Q: What does LDA give for half-Heusler ScPtSb (space group F-43m)?
A: The hole effective mass mh* harmonically averaged over directions is 0.172 m₀.

Task: estimate the PBEsol result for ordered Ga0.5Al0.5P (space group #156).
Answer: formation energy from the elements -0.48 eV atom⁻¹

Task: estimate the PBE result for PdPt3SiGe3 (space group Pm).
Answer: D(E) averaged from about 0.2 eV below to about 0.2 eV above EF 0.280 states/eV per atom

Task: estimate the PBE result for vanadium metal (space group #229).
Answer: D(E) averaged from about 0.2 eV below to about 0.2 eV above EF 1.715 states/eV per atom, average Fermi velocity 4.082 10⁵ m/s, polarization-averaged intraband plasma energy 8.406 eV and orientation-averaged ρλ product 3.376 10⁻¹⁶ Ω m²
When it is measured, the plasma energy is 5.29 eV (from infrared Drude fit, optical).

Q: What does PET-MAD-S 1.6 (machine-learned potential) give for InGaAl3Sb5 (space group #44)?
A: The bulk modulus B0 is 49 GPa.

Q: What does MACE-MPA-0 (machine-learned potential) give for CoNi3B2 (space group #42)?
A: The formation energy from the elements is -0.27 eV atom⁻¹.

Q: What does BLYP give for NbZrO4 (space group #115) (ε_biax = +2.4% in the (001) plane)?
A: The strain-induced change in total energy is 20.42 meV/atom and the average in-plane stress (tensile positive) is 11.40 GPa.

Q: What does r2SCAN give for Pb2AlBiO6 (space group #225) (remark: doubtful)?
A: The hole effective mass mh* harmonically averaged over directions is 1.382 m₀.

Task: estimate the PBEsol result for SnGeSiN4 (space group #6) (+1% strain applied along the [100] axis).
Answer: lattice parameter along the a axis 8.027 Å, b-axis lattice constant 3.122 Å, c-axis lattice parameter 8.084 Å, mass per unit volume 5.110 g/cc, mean nearest-neighbour distance 1.830 Å and minimum first-shell coordination distance d_min of Ge 1.811 Å

Q: What does PBEsol give for Mg2CdGe3O6 (space group Cm) (at 3 GPa)?
A: The volume is 13.0 Å³ per atom.

Q: What does GFN1-xTB (tight binding) give for a sheet of PtZrSSe3 (+1.5% biaxial strain in its plane)?
A: The computed smallest direct gap is 0.758 eV.

Task: estimate the MACE-MPA-0 (machine-learned potential) result for Pt8Ge3Si (space group P-6m2).
Answer: min. optical phonon freq. at Γ (imag. as negative) -112.5 cm-1

Task: estimate the r2SCAN result for YCd (space group #221) (constrained to the YZn lattice) (remark: without LO-TO splitting).
Answer: highest optical phonon frequency at Γ 164 cm-1

Task: estimate the AM05 result for SnGeSi2O8 (space group #47) (+1.5% strain applied along the [010] axis).
Answer: hole effective mass mh* harmonically averaged over directions 1.350 m₀

Task: estimate the PBEsol result for TiBiFe2O6 (space group #146) (ε_biax = +2% in the (0001) plane).
Answer: lattice parameter along the a axis 5.375 Å, c-axis lattice parameter 13.71 Å, mass per unit volume 6.747 g/cc, mean nearest-neighbour distance 2.000 Å, minimum first-shell coordination distance d_min of Fe 1.966 Å and maximum distance from Fe to its first-shell neighbors 2.195 Å

Task: estimate the r2SCAN result for LiLaHfTiO6 (space group #216) (2.5 GPa).
Answer: volume 12.3 Å³ per atom